Simulation summary

| compound | space group | method | result |
|---|---|---|---|
| ThCdBr6 | R-3, no. 148 | r²SCAN+D4 | crystallographic density Dx 5.19 g cm⁻³ |
| MgSiAs2 (magnesium silicon arsenide) | Pna21, no. 33 | r²SCAN | crystallographic density Dx 3.57 g cm⁻³; energy relative to competing phases -18 meV atom⁻¹; E_coh 3.45 eV per atom |
| CsRb2I2Br | I4/mmm | r²SCAN+rVV10 | crystallographic density Dx 3.67 g cm⁻³; energy relative to competing phases 24 meV atom⁻¹; E_coh 2.95 eV per atom |
| ScSmP2 | R-3m, no. 166 | r²SCAN | crystallographic density Dx 4.94 g cm⁻³; energy relative to competing phases 34 meV atom⁻¹; total DOS at the Fermi energy 0.10 per eV per atom |